r2SCAN meta-GGA predicts that Al4N3As (space group Cm) has a mean distance from the As site to its 4 nearest neighbours of 2.261 Å. DFT (PBEsol) predicts that Ga3Al2N4As (space group Cm) has a mean distance from the As site to its 4 nearest neighbours of 2.335 Å.